Computed values

PET-OMat-S (machine-learned potential) predicts that ZrSnS2Se2 (P-3m1, #164) (remark: doubtful: it includes the strain energy of another functional's geometry) has a ΔH_f of -0.86 eV/atom.